First-principles data

The (100) facet of ScMnSi (P4/nmm) (3.7 Å thick film) was studied in DFT-HSE06, where its computed band gap equals 0.00 eV.
Within r2SCANh, Ag4Al3GaSe8 (P1) is found to have a computed band gap of 2.22 eV.